DFT-LDA predicts that ordered Mg0.5Hg0.5Se [P4/mmm] has a near-Fermi-level density of states (DOS, window half-width ≈ 0.4 eV) of 0.232 states/eV per atom and a highest Γ-point phonon frequency of the simulation cell of 188.3 cm^-1.
WC gives La6Sn3O2 [I4/mmm] a near-Fermi-level density of states (DOS, window half-width ≈ 0.4 eV) of 0.579 states/eV per atom.
OFR2 predicts that Lu3ScB8 [P6/mmm] ((11-20) plane strained biaxially by +1%) has a near-Fermi-level density of states (DOS, window half-width ≈ 0.4 eV) of 0.284 states/eV per atom, a strain energy Es of 2.672 meV per atom and a mean in-plane stress σ∥ (positive = tensile) of 4.424 GPa.
r2SCAN+D3(BJ)+SOC predicts that GeTe2 [P21/c] (pressurized to 3 GPa) has a near-Fermi-level density of states (DOS, window half-width ≈ 0.4 eV) of 0.210 states/eV per atom.
vdW-DF-cx predicts that ordered LaSc2In1.5Ga1.5 [I4/mmm] has a near-Fermi-level density of states (DOS, window half-width ≈ 0.4 eV) of 0.720 states/eV per atom.
rMS-RPBEl predicts that MnBiSbO6 [P312] has a near-Fermi-level density of states (DOS, window half-width ≈ 0.4 eV) of 0.137 states/eV per atom, a spin polarization ratio near the Fermi energy of 90.50 % and a maximum local spin moment of 4.529 Bohr magnetons.
r2SCAN meta-GGA predicts that ordered Sr0.5Ca0.5Ir2Ge2 [Cmmm] has a near-Fermi-level density of states (DOS, window half-width ≈ 0.4 eV) of 0.269 states/eV per atom, a highest Γ-point phonon frequency of the simulation cell of 261.0 cm^-1 and a mixing energy relative to SrIr2Ge2 and CaIr2Ge2 in the I4/mmm structure of 4.247 meV per atom.
HISS predicts that Ca3LaFe4C4 [I4mm] (-0.5% biaxial strain in the (100) plane) has a near-Fermi-level density of states (DOS, window half-width ≈ 0.4 eV) of 0.316 states/eV per atom, a strain energy Es of 0.524 meV per atom and a mean in-plane stress σ∥ (positive = tensile) of -1.054 GPa.
DFT-LDA predicts that Zr6CN5 [P-31m] has a near-Fermi-level density of states (DOS, window half-width ≈ 0.4 eV) of 0.271 states/eV per atom.
optB88-vdW predicts that WTiSe3Te [P3m1] has a near-Fermi-level density of states (DOS, window half-width ≈ 0.4 eV) of 0.435 states/eV per atom.
AM05 gives Pt10SiGe [P-1] a near-Fermi-level density of states (DOS, window half-width ≈ 0.4 eV) of 0.821 states/eV per atom.
DFT-LDA predicts that WSi [Amm2] has a near-Fermi-level density of states (DOS, window half-width ≈ 0.4 eV) of 0.355 states/eV per atom.
r2SCAN meta-GGA gives Co3Al2Ga [P-3m1] a near-Fermi-level density of states (DOS, window half-width ≈ 0.4 eV) of 0.500 states/eV per atom, an isotropic shear modulus μ (Hill approximation) of 123.9 GPa, a Young's modulus (Voigt–Reuss–Hill average) of 308.4 GPa, a highest Γ-point phonon frequency of the simulation cell of 369.9 cm^-1, a mixing energy relative to CoAl and CoGa in the Pm-3m structure of -0.482 meV per atom and a νH of 0.244.
r2SCAN meta-GGA predicts that TiMoCN [P31m] has a near-Fermi-level density of states (DOS, window half-width ≈ 0.4 eV) of 0.444 states/eV per atom.
optB86b-vdW gives ordered LaAuZn2In0.5Ga0.5 [C222] a near-Fermi-level density of states (DOS, window half-width ≈ 0.4 eV) of 0.625 states/eV per atom.
OFR2 gives AlB2-type MgB2 a near-Fermi-level density of states (DOS, window half-width ≈ 0.4 eV) of 0.225 states/eV per atom.
DFT (PBEsol) predicts that Y3LuSb2Te2 [Cm] has a near-Fermi-level density of states (DOS, window half-width ≈ 0.4 eV) of 0.398 states/eV per atom, an isotropic shear modulus μ (Hill approximation) of 36.34 GPa, a Young's modulus (Voigt–Reuss–Hill average) of 92.22 GPa, a highest Γ-point phonon frequency of the simulation cell of 181.2 cm^-1, a mixing energy relative to Y2SbTe and Lu2SbTe in the R-3m structure of -0.175 meV per atom and a νH of 0.269.
LAK gives Ti3GaC2 [P63/mmc] a near-Fermi-level density of states (DOS, window half-width ≈ 0.4 eV) of 0.275 states/eV per atom.
r2SCAN meta-GGA gives LaYIr2Al [C2] a near-Fermi-level density of states (DOS, window half-width ≈ 0.4 eV) of 0.573 states/eV per atom.
r2SCAN-L gives W3S8O [Cmmm] (pressurized to 8 GPa) a near-Fermi-level density of states (DOS, window half-width ≈ 0.4 eV) of 0.503 states/eV per atom.
LAK predicts that Rh4Au [I4/m] has a near-Fermi-level density of states (DOS, window half-width ≈ 0.4 eV) of 1.402 states/eV per atom.
r2SCAN+D3(BJ)+SOC predicts that TaNbW10 [P-1] has a near-Fermi-level density of states (DOS, window half-width ≈ 0.4 eV) of 0.350 states/eV per atom.
AM05 predicts that MnPtNi2 [I-4m2] has a near-Fermi-level density of states (DOS, window half-width ≈ 0.4 eV) of 1.581 states/eV per atom, a spin polarization ratio near the Fermi energy of 9.18 % and a maximum local spin moment of 3.180 Bohr magnetons.
DFT-LDA predicts that B1 VC has a near-Fermi-level density of states (DOS, window half-width ≈ 0.4 eV) of 0.532 states/eV per atom and a highest Γ-point phonon frequency of the simulation cell of 669.2 cm^-1.